Computed values

- InAlSe2 (I4/mcm, No. 140), Cl_Se center, 1 in every 16 substituted: PBEsol substitutional energy -0.36 eV
- Cu3Au-type PtNi3: OFR2 (remark: doubtful: the average over energy may be far from the value at the Fermi level itself, and can even change the other way) spin polarisation near the Fermi level -55.06 %